With DFT-HSE06, we obtain for Ge1 Hg1 Li2 S2 Te2 [C2, No. 5] (remark: doubtful) a harmonic average of the effective mass of holes over crystal directions of 0.449 m0.